DFT results

| Crystal | Space group | Case | Functional | Remark | Conduction-band effective mass [mₑ] | lab value |
|---|---|---|---|---|---|---|
| triclinic C16H22Br6F2N2Pb | P-1, no. 2 | - | BEEF-vdW | - | 2.67 | - |
| MgScInSiO6 | R3 | on the lattice of MgAlInSiO6 | vdW-DF-cx | - | 0.45 | - |
| Cs2PdF6 | Fm-3m | - | r²SCAN | - | 3.27 | - |
| tetragonal Li2BaSiO4 | I-42m, no. 121 | +1% biaxial strain in the (100) plane | r²SCAN | - | 0.53 | - |
| C6H14Cl4CoAs2 | P21/c | - | r2SCAN+D3(BJ) | doubtful | 6.35 | - |
| HgI | I4/mmm | at 0.5 GPa | r2SCAN+D3(BJ) | - | 0.20 | - |
| MgZrIrAl | F-43m | - | LDA | - | 1.16 | - |
| trigonal CoTeBr | P3m1, no. 156 | - | rev-vdW-DF2 | - | 1.33 | - |
| tetragonal CO2 | P42/mnm, no. 136 | at 1.5 GPa | rVV10 | - | 0.74 | - |
| rocksalt BaO | Fm-3m, no. 225 | - | LDA | - | 0.46 | BaO (phase not stated): electron mass = 0.59 m_e (600 K, Hall mobility) |
| orthorhombic ordered Ba0.25Sr0.75O | Cmmm, no. 65 | - | r2SCAN+rVV10 | doubtful | 0.52 | - |
| trigonal BeSe | P-3m1, no. 164 | - | GLLB-SC | - | 0.48 | - |
| monoclinic C6H4Br2O2S | Pc, no. 7 | - | r2SCAN+D3(BJ)-ATM | - | 1.01 | - |
| rhombohedral C3H12AlN | R3m, no. 160 | on the lattice of C3H12GaN | SCAN+rVV10 | - | 1.63 | - |
| tetragonal ordered Mg0.25Cd0.25Hg0.5Te | I-42m, no. 121 | - | HSE06 | - | 0.08 | - |
| orthorhombic C2Cl2FNS | P212121, no. 19 | +3.6% biaxial strain in the (001) plane, other dimensions held | r2SCAN+rVV10 | - | 2.68 | - |
| n-butane (C4H10) | - | at 2 GPa | r2SCAN+D3(BJ) | - | 1.76 | - |
| trigonal ZrSnS2Se2 | P3m1, no. 156 | +1.2% biaxial strain in the (0001) plane | GLLB-SC | - | 0.47 | - |
| rhombohedral GeBr3 | R-3, no. 148 | - | mTASK | doubtful | 4.80 | - |
| ε-Bi2O3 | - | -3.6% biaxial strain in the (001) plane | r²SCAN | - | 0.50 | - |
| orthorhombic Ba2CdS3 | Pnma, no. 62 | - | GGA-PBEsol | - | 0.69 | - |
| double perovskite MgLa2GeO6 | - | -3% biaxial strain in the (0001) plane | TASK | - | 1.29 | - |
| Ca2NCl | R-3m | - | GGA-PBEsol | - | 0.57 | - |
| monoclinic SiF4 | C2/c, no. 15 | - | LDA | - | 0.63 | - |